First-principles data

When a polar Pca2_1 Hf0.5Zr0.5O2(001) slab between two RuAl(110) electrodes held at the same potential (8 cation planes thick, ordered alloy, CsCl-type RuAl strained to fit the film, abrupt single-domain model, polarization counted from cubic fluorite, with 1/2 O removed and 1/2 F added for each outermost cation at its top interface, polarized toward the top interface, at the interface that the polarization points toward) is calculated with r2SCAN+rVV10 (remark: not checked against measurements; the film reconstructed here), the interface distance d from the film's terminal cations to the electrode's first atomic layer is 2.49 Å, the buckling of the first electrode layer is 0.42 Å, the electrode Bader charge (half nearest the interface) is -2.39 e/nm², the average atoms-in-molecules (AIM) charge q(F) of the film's outermost fluorine is -0.81 e, the average atoms-in-molecules (AIM) charge q(O) of the film's outermost oxygen is -1.30 e and the largest outward offset of the film's F from its terminal cation layer is -0.12 Å.
We ran r2SCAN+rVV10 on a shorted capacitor of polar (Pca21) Hf0.5Zr0.5O2 (001) between Ti-ended TiN(111) electrodes (8 cation planes thick, ordered alloy, rock-salt TiN strained to fit the film, abrupt single-domain model, polarization counted from cubic fluorite, with W in place of all the outermost cations and 1 O added for each outermost cation at its top interface, polarized toward the top interface, at the interface that the polarization points away from) (remark: not checked against measurements) and found that its interface distance d from the film's terminal cations to the electrode's first atomic layer is 2.81 Å, its buckling of the first electrode layer is 0.14 Å, its electrode Bader charge (half nearest the interface) is 6.26 e/nm², its average atoms-in-molecules (AIM) charge q(O) of the film's outermost oxygen is -1.40 e and its largest outward offset of the film's O from its terminal cation layer is 1.71 Å.